compound, symmetry, case, method, remark, surface energy γ [J/m^2]
RbKPtTe₂, "Imm2, #44", "(100) slab, 8.0 Å thick film", PBEsol, -, 0.72
wolframite-type InVO₄, "P2/c, #13", "(001) slab, 7.4 Å thick film", PBEsol+U, doubtful: it includes the strain energy of another functional's geometry, 1.22
Hf₂S, "P3̄m1, #164", "(112̄0) slab, 6.8 Å thick film", PBEsol, -, 1.94
PdAg2, Pnma, "(001) surface, 13.6 Å film", HISS, doubtful: it includes the strain energy of another functional's geometry, 0.97
Sc₅PtAu₄, "P4/mmm, #123", "(110) slab, 7.1 Å thick film", r2SCAN, -, 1.25
Mg₃Ir₂RhIn₃, "P6̄2m, #189", "(101̄0) slab, 19.9 Å thick film", SCAN+rVV10, doubtful: it includes the strain energy of another functional's geometry, 1.60
BaNiO2, Cmcm, "(100) surface, 11.3 Å film", r2SCAN, -, 1.23
HfPdAu2, Pmmn, "(001) surface, 10.0 Å film", PET-OMat-S (machine-learned potential), -, 1.14